formula  symmetry  functional  E$_{surf}$ [J/m2]
trigonal Bi$_{2}$GaAsTe$_{6}$ (01$\bar{1}$2) surface  P3m1  r2SCAN+rVV10  0.39